## cubic NbNiAl2 (space group Fm-3m, #225)
MACE-MPA-0 (machine-learned potential) results
bulk elastic modulus: 147 GPa

## GaAlBi2 (space group P3m1), -1.6% uniaxial strain along [0001]
DFT (PBEsol) results
average volume per atom: 31.6 Å3/atom

## tetragonal Fe5B2Si (space group I4/mcm, #140)
DFT (PBE) results
lattice parameter along the a axis: 5.529 angstrom
lattice parameter c: 10.34 angstrom
crystal density: 6.916 g/cm3
mean nearest-neighbor separation: 2.108 angstrom
measured: a = 5.54, c = 10.32 Å (Cr5B3 type)

## In3Ga3As4Sb2 (space group Cm)
PET-MAD-S 1.6+D3(BJ) (machine-learned potential) results
enthalpy of formation: -0.31 eV per atom

## rhombohedral Mn2Ni4MgGa (space group R-3m, #166)
vdW-DF-cx results
remark: doubtful: it includes the strain energy of another functional's geometry
enthalpy of formation: -0.13 eV per atom

## orthorhombic InGaAlP3 (space group Imm2, #44)
DFT (PBEsol) results
average volume per atom: 21.9 Å3/atom

## trigonal GaAlPAs (space group P3m1, #156)
GW (G0W0 from PBE) results
calculated minimum direct band gap: 1.946 eV

## rhombohedral Ti3Mo2N5 (space group R-3m, #166)
PET-OMat-S (machine-learned potential) results
enthalpy of formation: -1.15 eV per atom

## SnCuPF (space group P4/mmm)
DFT (PBE) results
density of states within about 0.2 eV of the Fermi energy: 0.151 states/eV per atom
average Fermi velocity: 11.65 10⁵ m/s

## Hf2Zr2AuCu (space group C2/m), -1.5% biaxial strain in the (010) plane
PET-OMat-S (machine-learned potential) results
strain energy Es: 5.036 meV per atom
average of the two in-plane principal stresses (tension taken as positive): -2.689 GPa

## cubic Al4SbAs3 (space group P-43m, #215)
GW (G0W0 from PBE) results
calculated minimum direct band gap: 1.262 eV

## CdZn2S3 (space group P3m1), -3.6% uniaxial strain along [1-100], other dimensions held
revPBE+D3(BJ) results
harmonic mean of the directional hole effective masses: 0.548 m_0

## tetragonal Al2AsSb (space group P-4m2, #115), +2% biaxial strain in the (001) plane
DFT (PBE) results
strain energy Es: 5.742 meV per atom
average of the two in-plane principal stresses (tension taken as positive): 1.702 GPa

## Hf2TiSe3Te3, 2D sheet, +0.5% biaxial strain in its plane
DFT (PBE) results
workfunction: 4.94 eV

## cubic SnS2 (tin(IV) sulfide) (space group Fd-3m, #227)
DFT (PBEsol) results
minimum optical phonon frequency ω_min at the Γ point (imaginary modes negative): 57.52 cm-1
birefringence Δn (ne − no): 0.000
measured: SnS2 (CdI2 type, P-3m1): size of the birefringence = 0.69 (single crystal, at 690 nm)

## monoclinic SnGe7Se8 (space group Cm, #8), +1.6% biaxial strain in the (001) plane
r2SCAN+rVV10 results
harmonic mean of the directional hole effective masses: 1.405 m_0
strain energy Es: 3.444 meV per atom
average of the two in-plane principal stresses (tension taken as positive): 1.356 GPa

## tetragonal WSe3 (tungsten triselenide) (space group P4/ncc, #130)
HSE06@PBE results
calculated E_gap: 0.82 eV

## trigonal SnSi2Ge3 (space group P3m1, #156), +1% uniaxial strain along [0001]
GFN1-xTB (tight binding) results
average volume per atom: 24.7 Å3/atom

## Ta2Nb2C3Si (space group R3m), -1.5% uniaxial strain along [0001]
DFT-LDA results
average volume per atom: 12.2 Å3/atom

## cubic rhenium trioxide, started as Pm-3m
r2SCAN meta-GGA results
enthalpy of formation: -1.76 eV per atom
measured: formation enthalpy = -605 kJ/mol (298 K)

## In5AlP6 (space group Cm), -1.5% uniaxial strain along [001]
RPBE results
harmonic mean of the directional hole effective masses: 0.203 m_0

## rhombohedral In5PAs2Sb2 (space group R3m, #160), -3% biaxial strain in the (0001) plane
DFT (PBE) results
strain energy Es: 17.55 meV per atom
average of the two in-plane principal stresses (tension taken as positive): -3.080 GPa

## trigonal InGaAlSb3 (space group P3m1, #156), +2.25% uniaxial strain along [1-100], other dimensions held
HSE06 hybrid DFT results
remark: doubtful: it includes the strain energy of another functional's geometry
strain energy Es: 3.028 meV per atom

## HfZrSe2Te2, 2D sheet, -1% uniaxial strain along a shortest lattice vector
PET-MAD-S 1.6 (machine-learned potential) results
strain energy Es: 0.691 meV per atom
uniaxial membrane stress (negative in compression): -0.511 N/m